Calculated properties

When a surface Al atom (bonded to 3 N, and to F of the adsorbate; 1.8 Å below the adsorbate-free surface's top heavy atom) beside intact adsorbed HF on (0001)-oriented AlN with three-quarters of a monolayer of fluorine atoms, referenced to the topmost aluminum layer (at a coverage of 1.00/nm²) is calculated with r²SCAN ΔSCF on r²SCAN+rVV10 geometries (remark: its lab check passed, but had no case like this; the slab has an unscreened polarization field; partly dissociated, with a bond stretched by over 18%; a bond of the surface opens), the final-state (screening) part of the Al 2p3/2 shift (relative to the substrate's own line) is 0.37 eV.